Computed values

CaLaIr (Pnma) / HSE06 / density of states within about 0.4 eV of the Fermi level 0.423 states/eV per atom
Bi2RuNaO6 (No. 146), N-on-O substitution (N_O) (3-fold site), 1 out of 18 / PBEsol / density of states within about 0.4 eV of the Fermi level 0.442 states/eV per atom
Sn3Ti5 (No. 193), Ta-on-Ti substitution (Ta_Ti) (15-fold site), 1 out of 20 / PBEsol / density of states within about 0.4 eV of the Fermi level 0.945 states/eV per atom
In3Te4 (No. 166) / GAM / density of states within about 0.4 eV of the Fermi level 0.246 states/eV per atom
Sc4AsS2 (No. 11), Si-on-As substitution (Si_As), 1 out of 4 / r2SCAN+D3(BJ) / density of states within about 0.4 eV of the Fermi level 0.556 states/eV per atom
Sc2AsSe (No. 123), neutral As-on-Sc antisite defect (As_Sc) (next to 4 As and 2 Se), 32-atom simulation cell / BEEF-vdW / density of states within about 0.4 eV of the Fermi level 0.470 states/eV per atom
NbMoPt2Al4 (Pmm2), neutral Al vacancy (site 4 of 4), 32-atom cell / PBEsol / density of states within about 0.4 eV of the Fermi level 0.704 states/eV per atom
GaAl2PN2 (No. 5) / LAK / density of states within about 0.4 eV of the Fermi level 0.100 states/eV per atom
TiNb3C2Ge2 (No. 156) / r2SCAN / density of states within about 0.4 eV of the Fermi level 0.446 states/eV per atom
Hf5Ge3 (No. 193), In-on-Hf substitution (In_Hf) (8-fold site), 1 out of 20 / r2SCAN / density of states within about 0.4 eV of the Fermi level 0.493 states/eV per atom
Co3Fe5B8 (No. 25) / BEEF-vdW / density of states within about 0.4 eV of the Fermi level 0.685 states/eV per atom / spin polarisation near the Fermi level -30.89 % / largest spin moment on one atom 1.271 μB
Au4Pd4Ba3 (No. 121), neutral interstitial H atom (H_i), 33-atom simulation cell / optB88-vdW / density of states within about 0.4 eV of the Fermi level 0.222 states/eV per atom